First-principles data

Compound; Symmetry; Case; experiment; Theory; Result
CaCoGe; P4/nmm; at 3 GPa; -; LAK; density of states within about 0.2 eV of the Fermi energy 0.510 states/eV per atom
I; I4/mmm; at 2 GPa; I (Cmce) at ambient pressure: band gap = 1.3 eV; HSE06+D3(BJ); computed band gap 0.00 eV